Crystal  Symmetry  System  Theory  Result
Al<sub>3</sub>Cu<sub>3</sub>Ni<sub>2</sub>  #12  +3% (010) biaxial strain, out-of-plane dimension fixed  r2SCAN  mean distance to the nearest neighbour 2.432 Å
H<sub>3</sub>InSr  #221  at the lattice parameters of LiSrH<sub>3</sub>  PBEsol  mean distance to the nearest neighbour 2.033 Å; mean distance from the In site to its 6 nearest neighbours 1.877 Å
Li2MnCl4  Fmmm  +3% biaxial strain in the (001) plane, other dimensions held  PBE  mean distance to the nearest neighbour 2.539 Å; shortest distance from Li to its first shell of neighbours 2.619 Å; longest distance from Li to its first shell of neighbours 2.653 Å
Ni<sub>5</sub>PdSn<sub>2</sub>  #25  shear strain of +6.75% between the [100] and [010] directions  PBE  mean distance to the nearest neighbour 2.558 Å; shortest distance from Ni to its first shell of neighbours 2.523 Å; longest distance from Ni to its first shell of neighbours 2.900 Å
NiO<sub>4</sub>Pt  #12  -3% (100) biaxial strain, out-of-plane dimension fixed  PBE+D3(BJ)  mean distance to the nearest neighbour 1.901 Å; shortest distance from O to its first shell of neighbours 1.869 Å; longest distance from O to its first shell of neighbours 2.005 Å
GeO<sub>8</sub>Si<sub>2</sub>Sn  #10  uniaxial strain ∥ [010]: +3%, transverse dimensions constant  PBE  mean distance to the nearest neighbour 1.857 Å; shortest distance from Sn to its first shell of neighbours 2.040 Å; longest distance from Sn to its first shell of neighbours 2.112 Å
LuNbO<sub>4</sub> (lutetium niobate)  #115  at the lattice parameters of ScNbO<sub>4</sub>  PBE  mean distance to the nearest neighbour 2.058 Å; mean distance from the Lu site to its 4 nearest neighbours 2.116 Å
SnGeSe2  R-3m  +3.6% shear strain between [11-20] and [1-100]  PBE  mean distance to the nearest neighbour 2.863 Å; shortest distance from Sn to its first shell of neighbours 2.970 Å; longest distance from Sn to its first shell of neighbours 3.027 Å
Ba<sub>2</sub>NbO<sub>6</sub>Zr  #123  shear strain of +2.25% between the [110] and [001] directions  PBE  mean distance to the nearest neighbour 2.243 Å; shortest distance from O to its first shell of neighbours 2.044 Å; longest distance from O to its first shell of neighbours 2.146 Å
AgMo  #65  shear strain of +2.25% between the [010] and [100] directions  PBEsol  mean distance to the nearest neighbour 2.602 Å; shortest distance from Mo to its first shell of neighbours 2.602 Å; longest distance from Mo to its first shell of neighbours 3.346 Å
NaPSn  #186  +3% (10-10) biaxial strain, out-of-plane dimension fixed  PBE  mean distance to the nearest neighbour 2.758 Å; shortest distance from Na to its first shell of neighbours 2.993 Å; longest distance from Na to its first shell of neighbours 3.014 Å
diamond (carbon)  -  +3% (001) biaxial strain, out-of-plane dimension fixed  PBEsol  mean distance to the nearest neighbour 1.570 Å; shortest distance from C to its first shell of neighbours 1.570 Å; longest distance from C to its first shell of neighbours 1.570 Å
Y2AlSi2  Immm  +4.5% uniaxial strain along [010], other dimensions held  r2SCAN  mean distance to the nearest neighbour 2.735 Å; shortest distance from Al to its first shell of neighbours 2.681 Å; longest distance from Al to its first shell of neighbours 2.681 Å
BiNbO<sub>8</sub>Si<sub>2</sub>  #119  uniaxial strain ∥ [001]: +2.25%, transverse dimensions constant  PBE  mean distance to the nearest neighbour 1.758 Å; shortest distance from O to its first shell of neighbours 1.650 Å; longest distance from O to its first shell of neighbours 1.673 Å
MoTe<sub>4</sub>W  -  freestanding sheet, under an in-plane biaxial strain of +1.5%  PBEsol  mean distance to the nearest neighbour 2.727 Å; height between the outermost atoms 4.096 Å; shortest distance from Mo to its first shell of neighbours 2.685 Å; longest distance from Mo to its first shell of neighbours 2.872 Å
Br<sub>3</sub>Cs<sub>2</sub>Na  #164  at the lattice parameters of Cs<sub>2</sub>NaCl<sub>3</sub>  PBEsol  mean distance to the nearest neighbour 3.176 Å; mean distance from the Br site to its first shell of neighbours 3.176 Å
GeHfSiZr  #25  at the lattice parameters of HfTiSiGe  PBE  mean distance to the nearest neighbour 2.673 Å; mean distance from the Zr site to its 12 nearest neighbours 2.925 Å
černýite (CCdTS)  -  at the lattice parameters of Cu<sub>2</sub>ZnSnS<sub>4</sub>  PBE  mean distance to the nearest neighbour 2.324 Å; mean distance from the Cd site to its 4 nearest neighbours 2.513 Å
vacancy-ordered double perovskite cesium hexachloroplumbate(IV)  -  uniaxial strain ∥ [111]: +2.25%, transverse dimensions constant  PBE  mean distance to the nearest neighbour 2.855 Å; shortest distance from Cl to its first shell of neighbours 2.575 Å; longest distance from Cl to its first shell of neighbours 2.575 Å
Al2Ga2SiO8  C2/m  +1.6% uniaxial strain along [100], other dimensions held  PBEsol  mean distance to the nearest neighbour 1.821 Å; shortest distance from Al to its first shell of neighbours 1.859 Å; longest distance from Al to its first shell of neighbours 2.023 Å
AlInO<sub>3</sub>  #194  at the lattice parameters of ScInO<sub>3</sub>  PBEsol  mean distance to the nearest neighbour 2.048 Å; mean distance from the Al site to its 5 nearest neighbours 1.988 Å
La<sub>3</sub>Pt<sub>3</sub>Sb<sub>4</sub>  #220  at the lattice parameters of La<sub>3</sub>Pt<sub>3</sub>Bi<sub>4</sub>  r2SCAN  mean distance to the nearest neighbour 2.921 Å; mean distance from the Sb site to its 3 nearest neighbours 2.831 Å
MoSe<sub>8</sub>W<sub>3</sub>  #187  uniaxial strain ∥ [11-20]: +3%, transverse dimensions constant  rev-vdW-DF2  mean distance to the nearest neighbour 2.542 Å; shortest distance from W to its first shell of neighbours 2.543 Å; longest distance from W to its first shell of neighbours 2.563 Å
Co<sub>6</sub>Fe<sub>5</sub>Pt  #47  shear strain of +1.8% between the [100] and [001] directions  LDA  mean distance to the nearest neighbour 2.369 Å; shortest distance from Fe to its first shell of neighbours 2.320 Å; longest distance from Fe to its first shell of neighbours 2.899 Å
delta-niobium mononitride  -  at the lattice parameters of ZrN  PBE  mean distance to the nearest neighbour 2.297 Å; mean distance from the Nb site to its 6 nearest neighbours 2.297 Å
WTe<sub>2</sub> (tungsten telluride)  -  freestanding sheet, +1.6% in-plane uniaxial strain perpendicular to the shortest lattice vector, other dimensions fixed  PBEsol  mean distance to the nearest neighbour 2.709 Å; height between the outermost atoms 3.599 Å; shortest distance from W to its first shell of neighbours 2.709 Å; longest distance from W to its first shell of neighbours 2.719 Å
PbTiO3  Pm-3m  on the lattice of PbSnO3  PBE  mean distance to the nearest neighbour 2.234 Å; mean distance from the Ti site to its 6 nearest neighbours 2.063 Å
Al<sub>2</sub>BaHfO<sub>6</sub>  #123  at the lattice parameters of PbAl<sub>2</sub>HfO<sub>6</sub>  PBE  mean distance to the nearest neighbour 1.994 Å; mean distance from the Ba site to its 12 nearest neighbours 2.784 Å
HfWO4  Pc  +1.6% biaxial strain in the (010) plane, other dimensions held  PBE  mean distance to the nearest neighbour 2.075 Å; shortest distance from Hf to its first shell of neighbours 2.074 Å; longest distance from Hf to its first shell of neighbours 2.214 Å
Mo<sub>2</sub>TaW<sub>3</sub>  #8  uniaxial strain ∥ [010]: -3%, transverse dimensions constant  r2SCAN  mean distance to the nearest neighbour 2.699 Å; shortest distance from Mo to its first shell of neighbours 2.700 Å; longest distance from Mo to its first shell of neighbours 2.762 Å
Mo<sub>3</sub>STe<sub>7</sub>W  #6  shear strain of +2.25% between the [010] and [001] directions  r2SCAN+D3(BJ)  mean distance to the nearest neighbour 2.678 Å; shortest distance from W to its first shell of neighbours 2.576 Å; longest distance from W to its first shell of neighbours 2.953 Å
C<sub>2</sub>N<sub>3</sub>Zr<sub>5</sub>  #166  shear strain of +1.5% between the [11-20] and [1-100] directions  PBEsol  mean distance to the nearest neighbour 2.277 Å; shortest distance from C to its first shell of neighbours 2.267 Å; longest distance from C to its first shell of neighbours 2.344 Å